Calculated properties

CrPd14Ge [#123]
functional: r²SCAN
resistivity times mean free path along worst axis: 11.1 ×10⁻¹⁶ Ω m²
spin polarisation of current: -1 %

BaCaReN3 [P63/mmc]
functional: r²SCAN
formation energy: -0.98 eV/atom